Simulation summary

1. Cu(111) (clean) vs. a-SiO<sub>2</sub> (4.1 OH nm⁻²), initial uptake of (cyclopentadienyl)tris(dimethylamido)hafnium after the inhibitor 2,2,6,6-tetramethyl-3,5-heptanedione (enol) (100 Pa; a layer with a one-molecule gap in each cell wherever it stays), p<sub>precursor</sub> = 10 Pa: transition-state theory on rev-vdW-DF2//r2SCAN+rVV10 (no better than guessing on published processes) (remark: this method missed its lab check on sticking probabilities; first steps on ideal surfaces, not a film's selectivity; one patch of a glass that a learned potential made; the slab has a lower form; this approach missed its lab check on selectivity; uptake on Cu(111) may be too high; uptake on SiO2 is rough) log10 of the uptake selectivity for Cu(111) over SiO<sub>2</sub> (ratio of rates) at 150 °C -1.6, log10 of the uptake selectivity for Cu(111) over SiO<sub>2</sub> (ratio of rates) at 250 °C -2.5, log10 of the uptake selectivity for Cu(111) over SiO<sub>2</sub> (ratio of rates) at 350 °C -3.1